First-principles data

Formula  Space group  Case  Method  Result
SnSSe  Cm, no. 8  (001) biaxial strain, ε∥ = +2%, ε⊥ = 0  r²SCAN+rVV10  calculated direct band gap 1.135 eV
YBiSc8Ga2N12  C2/m  -  PBEsol  average volume per atom 11.6 Å³ per atom
Ni7Al2Ge2  P-6m2, no. 187  -  PBEsol  density of states within about 0.4 eV of the Fermi energy 0.518 states/eV per atom
PbSrSn2O6  P-6m2, no. 187  at 6 gigapascals  r²SCAN  average volume per atom 14.3 Å³ per atom
IrAgCd4Al2  R3m, no. 160  -  SevenNet-l3i5 (machine-learned potential)  average volume per atom 20.3 Å³ per atom
Ta3CN2  Amm2, no. 38  -0.5% (001) biaxial strain  MACE-MPA-0 (machine-learned potential)  E_strained − E_unstrained 0.601 meV/atom; direction-averaged in-plane stress σip (positive for tension) -1.690 GPa
Cs2Tl2Br3F3  R3m, no. 160  -  WC  mh* (harmonic average over directions) 1.322 m_e
TiW  Cmme  -  PW91  density of states within about 0.2 eV of the Fermi energy 1.397 states/eV per atom; avg. Fermi velocity vF 2.892 10⁵ m/s